DFT results

Formula & System & Method & Remark & Result \\
\hline
atomic H coadsorbed with 7.8 preadsorbed NH per nm² on Ir(111) & 1.03 nm² cell & rev-vdW-DF2 & this method missed its lab check on clean surfaces & reaction energy of formation from gaseous H$_2$ -0.50 eV; coverage-induced change in adsorption energy from the clean surface (positive if weaker) 0.00 eV \\
Rh(CH$_2$CHCH$_2$)$_2$ adsorbate on Si-terminated RhSi(011) with the MnP structure (lattice axes b < a < c) & - & RPBE//rev-vdW-DF2 & the same calculation in rev-vdW-DF2 missed its lab check & formation energy E$_f$ with respect to solid rhodium and gaseous CH$_4$ and H$_2$ 6.64 eV \\
CH3C(CH2)NC(CH3)NCCH3 adsorbed on Ni-terminated δ-Ni2Si(100) (axes b < a < c) & - & rev-vdW-DF2 & this method missed its lab check & formation energy relative to CH$_4$(g), NH$_3$(g) and H$_2$(g) 6.48 eV \\
interstitial H near the interface of amorphous SiO2 on amorphous InGaZnO4 (model 2) & 0.2 Å into the amorphous InGaZnO4 from interface 1, bonded to 1 O at charge +1, bonded to 1 In + 1 Zn at charge -1, Fermi level at the VBM of amorphous InGaZnO4, against H2 molecules & HISS & one site in one model; includes a wider rearrangement of the stack; not checked against measurements & formation energy (q = +1) -3.89 eV \\
an interstitial N2 molecule in amorphous In-Zn oxide (In:Zn = 5:1) & at a site beside a void where it rests at charge 0 as an N2 molecule, with N bonded to no metal, and N bonded to In at 2.56 Å, Fermi level at the conduction band minimum, against N2 gas & DD-PBE0 & a learned potential made the glass; not checked against measurements; without dispersion; one site in one model & defect formation energy, q = 0 1.30 eV \\
CCHCHCHCHO* on Rh(211) & - & rev-vdW-DF2 & this method missed its lab check & formation energy relative to CH$_4$(g), H$_2$O(g) and H$_2$(g) 4.11 eV \\
near-interface oxygen vacancy in a-HfO$_2$/a-InGa$_3$Zn$_2$O$_8$ & 3.4 Å into the amorphous HfO2 from interface 1, at a site bonded to 4 Hf, Fermi level at the VBM of amorphous InGa3Zn2O8, against O2 molecules & r2SCAN & one site in one model; not converged with the cell's size; a lower structure may be missing; not checked against measurements & formation energy (q = +2) -1.79 eV \\
atomic O adsorbed on Mo(110) precovered with 2.9 (CH3)3CN per nm² & 1.75 nm² cell & RPBE//rev-vdW-DF2 & the same calculation in rev-vdW-DF2 missed its lab check on clean surfaces & formation energy with H$_2$O(g) and H$_2$(g) as reference states -1.38 eV \\